Calculated properties

Task: estimate the r²SCAN result for B on C's site with added H near the interface of SiO2 on the polar faces of 4H-SiC (6.4 Å into the 4H-SiC from interface 1, the Si face, (0001), of 4H-SiC against SiO2) (remark: one site in one model; not checked against measurements).
Answer: energy gained by moving H from an interstitial site 7.0 Å into 4H-SiC to the bound site, EF at the valence-band edge of 4H-SiC 1.22 eV and H trapping energy relative to the H interstitial 7.0 Å into 4H-SiC (positive = bound), EF at the gap center of 4H-SiC 1.61 eV